First-principles data

At the r2SCAN meta-GGA level, KRhO2 (space group No. 227) (remark: doubtful) shows a directional harmonic mean hole mass ⟨1/mh*⟩⁻¹ of 5.394 m_0.
At the r²SCAN+SOC level, HfSnSi2CGe3 (space group No. 8) shows a cell volume per atom of 20.1 Å3/atom.
At the HSE12s level, Sc4InGaC2 (space group No. 187) shows a cell volume per atom of 18.0 Å3/atom.
According to MACE-MPA-0 (machine-learned potential), Pb2Ge3C (space group No. 8) (at 4 GPa) (remark: without LO-TO splitting) has a top zone-centre optical mode of 558 1/cm.